Computed values

r2SCAN+rVV10 gives tetragonal K₂HF (P4/mmm, no. 123) a ρ of 2.07 g/cm3 and an atomization energy per atom of 2.89 eV per atom.